At the r2SCAN+rVV10 level, Al at the Fe position (AlFe) in awaruite (FeNi3) (substitution level 1/8) shows a density of states within about 0.4 eV of the Fermi level of 0.578 states/eV per atom, a spin polarisation near the Fermi level of -51.89 %, a net spin moment of the cell of 37.67 μB and a largest spin moment on one atom of 3.199 μB. At the PBEsol+D3 level, a neutral Zn-on-Ca antisite defect (ZnCa) in ZnCaSi (P63/mmc) (24-atom host supercell) shows a density of states within about 0.4 eV of the Fermi level of 0.250 states/eV per atom.